Within r2SCAN shifted to the HSE06 gap + spin-orbit coupling, PbTeF6 in P21/c is found to have a n_∞ of 1.74, an optical permittivity ε_opt of 3.01, a refractive index at a wavelength of 589 nm of 1.76, a double refraction at long wavelengths of 0.070, a birefringence at a wavelength of 589 nm of 0.077 and an Abbe coefficient of 35.
Within r2SCAN+rVV10 shifted to the HSE06 gap, K2PmDyS4 in P2/m is found to have a n_∞ of 2.17, an optical permittivity ε_opt of 4.71, a refractive index at a wavelength of 589 nm of 2.28, a double refraction at long wavelengths of 0.113, a birefringence at a wavelength of 589 nm of 0.143 and an Abbe coefficient of 14.